Computed values

With rVV10, we obtain for In2Ga2AsP2Sb (P2, monoclinic) (remark: doubtful: it includes the strain energy of another functional's geometry) an alloy formation enthalpy from the Cmm2 parent compounds In2Ga2P3Sb and In2Ga2As3Sb of 3.429 meV atom⁻¹.